Calculated properties

With r2SCAN meta-GGA, we obtain for Au3Al (P-6m2) a density of states within about 0.2 eV of the Fermi level of 0.214 states/eV per atom, a mean Fermi velocity of 8.793 10⁵ m/s, a Drude plasma energy (mean over directions) of 6.005 eV, a Drude plasma energy (in the basal plane) of 5.880 eV, a Drude plasma energy (along c) of 6.247 eV and a resistivity times mean free path, ρλ (mean over directions) of 15.61 10⁻¹⁶ Ω m². Calculations on CuNaF2 (P63/mmc) with DFT (PBEsol) yield a density of states within about 0.2 eV of the Fermi level of 1.578 states/eV per atom. Calculations on NbRu5 (Cmmm) (on the lattice of NbNi5) with DFT (PBEsol) yield a density of states within about 0.2 eV of the Fermi level of 0.789 states/eV per atom. Calculations on CuAg2Nb (P4/mmm) with HISS yield a density of states within about 0.2 eV of the Fermi level of 0.251 states/eV per atom, a spin polarisation near the Fermi level of -15.93 % and a largest spin moment on one atom of 2.251 μB. With r2SCAN meta-GGA, we obtain for MoTi (Imma) a density of states within about 0.2 eV of the Fermi level of 1.170 states/eV per atom, a mean Fermi velocity of 3.292 10⁵ m/s, a Drude plasma energy (mean over directions) of 5.111 eV and a resistivity times mean free path, ρλ (mean over directions) of 7.714 10⁻¹⁶ Ω m². Calculations on ReHfSi (P-62m) with WC yield a density of states within about 0.2 eV of the Fermi level of 0.265 states/eV per atom. With HSE06 hybrid DFT, we obtain for ordered LaGe0.5Si0.5 (Pmc21) a density of states within about 0.2 eV of the Fermi level of 0.695 states/eV per atom. With vdW-DF3-opt1, we obtain for SrZn2Ga3 (P6/mmm) a density of states within about 0.2 eV of the Fermi level of 0.345 states/eV per atom. With r2SCAN meta-GGA, we obtain for Al3Ni5 (Im-3m) a density of states within about 0.2 eV of the Fermi level of 0.571 states/eV per atom. With HSE06 hybrid DFT, we obtain for Hf2IrAg (P4/mmm) a density of states within about 0.2 eV of the Fermi level of 0.476 states/eV per atom, a mean Fermi velocity of 3.945 10⁵ m/s, a shear modulus (Hill average) of 71.56 GPa, a Young's modulus (Hill average) of 188.7 GPa, an elastic constant C11 of 310.3 GPa and an elastic constant C12 of 92.89 GPa. Calculations on Y2HfInN (P4/mmm) with r2SCAN+rVV10 yield a density of states within about 0.2 eV of the Fermi level of 0.684 states/eV per atom. With r2SCAN meta-GGA, we obtain for Y3TiN4 (Pm) a density of states within about 0.2 eV of the Fermi level of 0.321 states/eV per atom. Calculations on NbW (Cmmm) with DFT-LDA yield a density of states within about 0.2 eV of the Fermi level of 0.563 states/eV per atom and a mean Fermi velocity of 8.223 10⁵ m/s. Calculations on MoZrGe2Sb2 (P4mm) with r2SCAN meta-GGA yield a density of states within about 0.2 eV of the Fermi level of 0.301 states/eV per atom, a Drude plasma energy (mean over directions) of 2.147 eV, a Drude plasma energy (in the basal plane) of 2.037 eV, a resistivity times mean free path, ρλ (mean over directions) of 43.74 10⁻¹⁶ Ω m² and a resistivity times mean free path, ρλ (in the basal plane) of 45.55 10⁻¹⁶ Ω m². With r2SCAN+SOC, we obtain for In2B3N2Sb3 (Imm2) (remark: doubtful) a density of states within about 0.2 eV of the Fermi level of 0.261 states/eV per atom. Calculations on CaGeN (P4/nmm) with WC yield a density of states within about 0.2 eV of the Fermi level of 0.174 states/eV per atom.